CoLaGe₂ in #63
functional: DFT (r2SCAN)
shear modulus G: 54 GPa
elastic modulus (E): 136 GPa

W2Si3 in I4/mmm
functional: DFT (r2SCAN)
shear modulus G: 75 GPa
elastic modulus (E): 204 GPa

TcNaO₄ in #63
functional: DFT (r2SCAN)
shear modulus G: 12 GPa
elastic modulus (E): 31 GPa

Sn₅Cu₅Sc₄Na₂K in #156
functional: r2SCAN+rVV10
shear modulus G: 16 GPa
elastic modulus (E): 40 GPa

Zn₃TeSe₂ in #9
functional: r2SCAN+rVV10
shear modulus G: 28 GPa
elastic modulus (E): 73 GPa

AgZn2GaSe4 in I-42m
functional: r2SCAN+rVV10
shear modulus G: 23 GPa
elastic modulus (E): 62 GPa

Ta3AlN in Cmcm
functional: DFT (r2SCAN)
shear modulus G: 106 GPa
elastic modulus (E): 275 GPa

1T-ZrS2 in P-3m1
functional: r2SCAN+D4
shear modulus G: 23 GPa
elastic modulus (E): 57 GPa

Th2Ni17-type Ni₁₇Y₂
functional: DFT (r2SCAN)
shear modulus G: 85 GPa
elastic modulus (E): 219 GPa

Mg₂₃Nd₆Si in #225
functional: DFT (r2SCAN)
shear modulus G: 23 GPa
elastic modulus (E): 58 GPa

Ir₄W₃Ta in #25
functional: DFT (r2SCAN)
shear modulus G: 166 GPa
elastic modulus (E): 429 GPa

LaMnSb2 in P4/nmm
functional: DFT (r2SCAN)
shear modulus G: 40 GPa
elastic modulus (E): 99 GPa

BiLiTeO₆ in #102
functional: r2SCAN+rVV10
shear modulus G: 65 GPa
elastic modulus (E): 167 GPa

BiAsO₄ in #14
functional: r2SCAN+rVV10
shear modulus G: 45 GPa
elastic modulus (E): 118 GPa

Ga₂Y in #191
functional: DFT (r2SCAN)
shear modulus G: 63 GPa
elastic modulus (E): 151 GPa

Nb₉Rb₄O₁₆ in #42
functional: DFT (r2SCAN)
shear modulus G: 65 GPa
elastic modulus (E): 167 GPa

Mo₄ErK₅O₁₆ in #15
functional: DFT (r2SCAN)
shear modulus G: 18 GPa
elastic modulus (E): 46 GPa

InZnPS in #160
functional: r2SCAN+rVV10
shear modulus G: 32 GPa
elastic modulus (E): 84 GPa

Sr21Eu2O24 in P2/m
functional: DFT (r2SCAN)
shear modulus G: 56 GPa
elastic modulus (E): 140 GPa

GdB₃O₆ in #146
functional: DFT (r2SCAN)
shear modulus G: 105 GPa
elastic modulus (E): 265 GPa

Hf4N5 in I4/m
functional: DFT (r2SCAN)
shear modulus G: 149 GPa
elastic modulus (E): 368 GPa

YNbO4 in P2/c
functional: DFT (r2SCAN)
shear modulus G: 70 GPa
elastic modulus (E): 183 GPa

Cd₂PbTe₄ in #121
functional: r2SCAN+rVV10
shear modulus G: 9 GPa
elastic modulus (E): 23 GPa

MnVP in #62
functional: r2SCAN+rVV10
shear modulus G: 119 GPa
elastic modulus (E): 294 GPa